Simulation summary

crystal & space group & case & theory & remark & result \\
\hline
the gas-phase protolysis ReF6 + CH3CH(CH3)OH → Re(CH3CH(CH3)O)F5 + HF & - & - & transition-state theory with Eckart tunneling on PBE0-D3(BJ)//ωB97X-D3(BJ) & the same calculation in ωB97M-V missed its lab check on rates; strong spin-orbit coupling is left out & log10 of the rate constant in cm³ molecule⁻¹ s⁻¹ (100 °C, high-pressure limit) -20.0; log10 of the rate constant in cm³ molecule⁻¹ s⁻¹ (200 °C, high-pressure limit) -19.1; log10 of the rate constant in cm³ molecule⁻¹ s⁻¹ (300 °C, high-pressure limit) -18.4; log10 of the rate constant in cm³ molecule⁻¹ s⁻¹ (400 °C, high-pressure limit) -18.0 \\
Al(CH$_{3}$)F$_{2}$* → AlF$_{2}$* + CH$_{3}$* on Pt(111) & - & - & harmonic transition-state theory on optB88-vdW//rev-vdW-DF2 & the same calculation in rev-vdW-DF2 missed its lab check on barriers & log10 of the backward rate constant in s⁻¹ (300 °C, per site at unit coverages) 8.3; log10 of the reaction probability per collision from the gas (300 °C) 0.0 \\
transition state for diffusion of B into the N-terminated ε-TaN(10-11) surface & - & between the most stable adsorbed and absorbed (≤ 2.15 Å deep) states of B, at 1.2 atoms/nm² & rev-vdW-DF2 & the saddle leads to a state with a displaced host atom & height of B above the clean surface's top atoms -2.00 Å; distance from B to the nearest N 1.45 Å; distance from B to the nearest Ta 2.11 Å; Bader charge of B -0.11 e \\
cubic indium phosphide & F$\bar{4}$3m, no. 216 & Cu at the In position (Cu$_{In}$), charge -2, atom: In with 4 P at 2.53 to 2.59 Å, 4.1 Å from the defect & r2SCAN & - & Bader charge of In (ground state) 0.82 e; change in the Bader charge of In (from the perfect crystal) -0.02 e \\
TiF$_{3}$* dissociation to TiF$_{2}$* + F* on the Ti$_{5}$Si$_{3}$(0001) surface exposing both Si and Ti & - & - & RPBE//rev-vdW-DF2 & the program warned about an electronic state & activation barrier from the adsorbed reactant 0.52 eV \\
Au & Fm-3m & Zr on Au's site at the coherent twin boundary on (111) & r²SCAN (VASP) & this method missed its lab check & change in the fault energy per 1% of sites (estimated for a dilute random solution) 1.2 mJ/m² \\
hydroxylated alpha-Al$_{2}$O$_{3}$ (0001) surface with 15.3 bridging OH groups per square nanometre & - & reaction O-H* + Fe(iPr-amd)2 → O-Fe(iPr-amd)* + HiPr-amd (first ligand exchange; iPr-amd = N,N'-diisopropylacetamidinato), slab model with a 1.37 nm² lateral cell & r²SCAN+rVV10 & this method missed its lab check on barriers & overall barrier (largest rise from any state to a later one, desorption included) 0.95 eV \\
LaCl$_{3}$ (10$\bar{1}$0) & - & reaction La(HCOO)2* + Cl* + HCOOH(g) → La(HCOO)3* + HCl(g) at a top La atom (originally bonded to 8 Cl), periodic surface cell, 1.96 nm² in area & RPBE//r²SCAN+rVV10 & not checked against measurements & reaction energy of the ligand's uptake 0.32 eV \\
rhombohedral Ni$_{2}$AuSn$_{4}$ & R$\bar{3}$m, no. 166 & single-crystalline, (10$\bar{1}$1) top surface, in-plane current with I ⟂ [$\bar{1}$2$\bar{1}$0], specularity parameter p = 0 at all surfaces & r²SCAN + a Boltzmann size-effect model & not checked against measurements; its bulk resistivity comes from a calculation that missed its lab check & square-wire resistivity at 295 K (5 nm wide) 93.3 μΩ cm; square-wire resistivity at 295 K (10 nm wide) 54.7 μΩ cm; square-wire resistivity at 295 K (20 nm wide) 35.5 μΩ cm \\
amorphous gallium zinc oxide with an atomic Ga:Zn ratio of 2:1 & - & O atom (bonded to 2 Ga and 1 Zn; 3.88 Å from the defect) at interstitial H (charge -1; as a hydroxyl; nearest metals Zn at 2.3 Å, Ga at 2.4 Å, Ga at 2.5 Å, Zn at 2.6 Å and Ga at 3.3 Å) & LAK on r²SCAN geometries & such values missed their lab check; a learned potential made the glass; it may ionize in a larger cell; metals trap two of the electrons; the sign means little, as η is near 1 & quadrupole coupling C_Q of ¹⁷O -4.76 MHz \\
an NbOI2-type monolayer of NbOFCl (Cl and F on alternate bridges, with the metals paired across Cl) & - & relaxed from a polar start & PBEsol & not checked against measurements; another form is lower than the polar one & lattice constant along the metal-oxygen chain axis 3.858 Å; lattice constant along the halogen-bridged axis 6.225 Å; thickness between its outer atomic planes 3.85 Å; metal dimerization (long minus short metal-metal distance across the halogen bridges) 0.393 Å; in-plane 2D polarization 140 pC/m; effective charge of a metal atom over its polar displacement 10.2 e \\
Ni(CO)$_{4}$* on Al/Ni-terminated NiAl(110) precovered with 2.1 C$_{2}$H$_{5}$/nm² & - & slab area 0.94 × 10⁻¹⁴ cm² per cell & rev-vdW-DF2 & this method missed its lab check on clean surfaces; an adsorbed state may be short-lived & change in adsorption energy from the clean surface (positive if weaker) 0.04 eV \\